{"compound": "Mg2Sn3O8", "space_group": "C2/m", "system": "(100) surface, 4.9 Å film", "method": "PBEsol", "⟨d_NN⟩ [angstrom]": 1.971, "film thickness (nucleus to nucleus) [angstrom]": 3.104, "minimum distance between any two atoms [angstrom]": 1.905}
{"compound": "lanthanum cadmium silicide (La₂CdSi)", "space_group": "Amm2, no. 38", "system": "(010) surface plane, d_slab = 6.8 Å", "method": "PBE", "⟨d_NN⟩ [angstrom]": 2.914, "film thickness (nucleus to nucleus) [angstrom]": 4.823, "minimum distance between any two atoms [angstrom]": 2.737}
{"compound": "wurtzite CdS", "space_group": "P63mc", "system": "(10-10) surface, 7.3 Å film", "method": "PBE", "⟨d_NN⟩ [angstrom]": 2.487, "film thickness (nucleus to nucleus) [angstrom]": 5.333, "minimum distance between any two atoms [angstrom]": 2.446}
{"compound": "lanthanum gold oxide (LaAuO₂)", "space_group": "R3̄m, no. 166", "system": "(112̄0) surface plane, d_slab = 7.8 Å", "method": "PBE", "⟨d_NN⟩ [angstrom]": 2.088, "film thickness (nucleus to nucleus) [angstrom]": 5.592}
{"compound": "titanium iridium oxide (TiIrO₄)", "space_group": "Cmmm, no. 65", "system": "(100) surface plane, d_slab = 12.8 Å", "method": "PBEsol", "⟨d_NN⟩ [angstrom]": 1.917, "film thickness (nucleus to nucleus) [angstrom]": 12.06, "minimum distance between any two atoms [angstrom]": 1.845}
{"compound": "indium thallium gallium selenide (InTl₂GaSe₄)", "space_group": "P2/m, no. 10", "system": "(110) surface plane, d_slab = 10.2 Å", "method": "PBEsol", "⟨d_NN⟩ [angstrom]": 2.718, "film thickness (nucleus to nucleus) [angstrom]": 9.351, "minimum distance between any two atoms [angstrom]": 2.496}
{"compound": "SnSTe", "space_group": "P3m1, no. 156", "system": "two-dimensional structure, 2 ML", "method": "r2SCAN+D3(BJ)", "⟨d_NN⟩ [angstrom]": 2.727, "distance between the outermost atomic planes [angstrom]": 9.286, "mean interlayer spacing ⟨d⟩ [angstrom]": 5.916}
{"compound": "Hf₃As₂S₃(101̄0) surface", "space_group": "P6̄2m, no. 189", "system": "d_slab = 18.6 Å", "method": "PBE", "⟨d_NN⟩ [angstrom]": 2.527, "film thickness (nucleus to nucleus) [angstrom]": 16.95, "minimum distance between any two atoms [angstrom]": 2.304}
{"compound": "MnCoB2", "space_group": "Pmn21", "system": "(100) surface, 9.0 Å film", "method": "PBEsol", "⟨d_NN⟩ [angstrom]": 1.933, "film thickness (nucleus to nucleus) [angstrom]": 7.580, "minimum distance between any two atoms [angstrom]": 1.774}
{"compound": "BiAsN2F2", "space_group": "C2/c", "system": "sheet, 1 layer", "method": "PBE+D3(BJ)", "⟨d_NN⟩ [angstrom]": 1.831, "distance between the outermost atomic planes [angstrom]": 4.734, "unit-cell parameter a [angstrom]": 5.186, "b [angstrom]": 5.953}
{"compound": "SnGeSTe(112̄0) surface", "space_group": "R3m, no. 160", "system": "d_slab = 8.3 Å", "method": "PBEsol", "⟨d_NN⟩ [angstrom]": 2.576, "film thickness (nucleus to nucleus) [angstrom]": 6.353, "minimum distance between any two atoms [angstrom]": 2.443}
{"compound": "FeB-type HfSi(100) surface", "space_group": "Pnma, no. 62", "system": "d_slab = 3.4 Å", "method": "PBEsol", "⟨d_NN⟩ [angstrom]": 2.525, "film thickness (nucleus to nucleus) [angstrom]": 1.926, "minimum distance between any two atoms [angstrom]": 2.459}
{"compound": "NaCl-type CrTe(001) surface", "system": "d_slab = 8.6 Å", "method": "PBE", "⟨d_NN⟩ [angstrom]": 2.808, "film thickness (nucleus to nucleus) [angstrom]": 5.669, "minimum distance between any two atoms [angstrom]": 2.782}
{"compound": "tantalum oxide (Ta₂O₅)", "space_group": "Cmmm, no. 65", "system": "(110) surface plane, d_slab = 11.0 Å", "method": "LDA", "⟨d_NN⟩ [angstrom]": 1.899, "film thickness (nucleus to nucleus) [angstrom]": 9.516, "minimum distance between any two atoms [angstrom]": 1.833}
{"compound": "4H-SnS2", "space_group": "P63mc", "system": "sheet, 3 layers", "method": "PBE+D3(BJ)", "⟨d_NN⟩ [angstrom]": 2.580, "distance between the outermost atomic planes [angstrom]": 14.67, "mean interlayer spacing ⟨d⟩ [angstrom]": 5.852}
{"compound": "Hf₃C₂N(001) surface", "space_group": "Immm, no. 71", "system": "d_slab = 19.4 Å", "method": "PBEsol", "⟨d_NN⟩ [angstrom]": 2.241, "film thickness (nucleus to nucleus) [angstrom]": 17.71, "minimum distance between any two atoms [angstrom]": 2.148}
{"compound": "GaAlAsSb(112̄0) surface", "space_group": "P3m1, no. 156", "system": "d_slab = 4.2 Å", "method": "PBE", "⟨d_NN⟩ [angstrom]": 2.506, "film thickness (nucleus to nucleus) [angstrom]": 2.908, "minimum distance between any two atoms [angstrom]": 2.424}
{"compound": "molybdenum phosphide (MoP₄)", "space_group": "C2/c, no. 15", "system": "(001) surface plane, d_slab = 8.1 Å", "method": "PBEsol", "⟨d_NN⟩ [angstrom]": 2.218, "film thickness (nucleus to nucleus) [angstrom]": 6.409, "minimum distance between any two atoms [angstrom]": 2.181}
{"compound": "Zr₂CS MAX phase(112̄0) surface", "system": "d_slab = 8.5 Å", "method": "PBEsol", "⟨d_NN⟩ [angstrom]": 2.317, "film thickness (nucleus to nucleus) [angstrom]": 7.148, "minimum distance between any two atoms [angstrom]": 2.209}
{"compound": "orthorhombic As", "system": "two-dimensional structure, 3 ML", "method": "PBE+D3(BJ)", "⟨d_NN⟩ [angstrom]": 2.484, "distance between the outermost atomic planes [angstrom]": 13.27, "mean interlayer spacing ⟨d⟩ [angstrom]": 5.418}
{"compound": "intermetallic Al₃Sn(100) surface", "space_group": "I4/mmm, no. 139", "system": "d_slab = 6.4 Å", "method": "PBEsol", "⟨d_NN⟩ [angstrom]": 2.953, "film thickness (nucleus to nucleus) [angstrom]": 4.622, "minimum distance between any two atoms [angstrom]": 2.905}
{"compound": "MgSiN₂", "system": "thin film exposing the (110) face, about 10 Å thick, orientation given in the ordered crystal's axes, with germanium in place of the outermost magnesium", "method": "PBEsol", "⟨d_NN⟩ [angstrom]": 1.792, "distance between the outermost atomic planes [angstrom]": 8.760, "nearest-neighbor distance between a substituted site and the rest of the film [angstrom]": 1.933}
{"compound": "Al₃PAs₂(010) surface", "space_group": "Imm2, no. 44", "system": "d_slab = 18.0 Å", "method": "PBE", "⟨d_NN⟩ [angstrom]": 2.412, "film thickness (nucleus to nucleus) [angstrom]": 16.44, "minimum distance between any two atoms [angstrom]": 2.353}
{"compound": "zirconium nitride (ZrN)", "space_group": "P6₃/mmc, no. 194", "system": "(101̄0) surface plane, d_slab = 11.0 Å", "method": "PBEsol", "⟨d_NN⟩ [angstrom]": 2.238, "film thickness (nucleus to nucleus) [angstrom]": 9.484, "minimum distance between any two atoms [angstrom]": 2.169}